Q: What does vdW-DF2 give for H2O adsorbed on bare Cu(100) (coverage 0.99 per nm², intact)?
A: The shortest bond from adsorbate O to surface Cu is 2.38 Å.